First-principles data

Calculations on the (10-11) surface of Sc4Ir2Rh (R-3m) (7.6 Å film) with PET-OMAD-S (machine-learned potential) yield a surface energy of 1.72 J/m2. With PBEsol+SOC, we obtain for gold-site platinum (site 1 of 3) in Au3 O6 Sc1 (#2) (1 in 9) (remark: doubtful: the moment doesn't fit the electron count, so bands are partly filled on this k-mesh) a net spin moment of the cell of 0.788 μB, a largest spin moment on one atom of 0.331 μB and a largest orbital moment on one atom, in size of 0.193 μB. Calculations on a (100)-oriented In2 Ir2 Sr1 surface (#139) (4.5 Å film) with DFT-LDA (remark: doubtful: it includes the strain energy of another functional's geometry) yield a surface energy of 1.31 J/m2. Calculations on B1 Cu2 Ga1 S1 Se3 (#6) with DFT (r2SCAN) yield a volume of 18.6 Å³/atom.